With transition-state theory on optB88-vdW//r²SCAN+rVV10, we obtain for the reaction O-H* + Ru(EtCp)2 → O-Ru(EtCp)* + EtCpH (Ru(EtCp)2 = bis(ethylcyclopentadienyl)ruthenium) at a full inhibitor layer of trimethoxy(propyl)silane (bound by Si(nPr)(OMe)3 + H* → SiC5H13O2* + CH4O; 2.3 per nm²), less one molecule per cell, on hydroxylated monoclinic ZrO2(-111) with 4.5 bridging OH nm⁻² (1.33 nm² cell, gas at 10 Pa) (remark: not checked against measurements; with estimated vibrations) a log10(r_net / s⁻¹) per site at 150 °C, competing reactions neglected of -21.8, a log10(r_net / s⁻¹) per site at 250 °C, competing reactions neglected of -16.6 and a log10(r_net / s⁻¹) per site at 350 °C, competing reactions neglected of -14.2.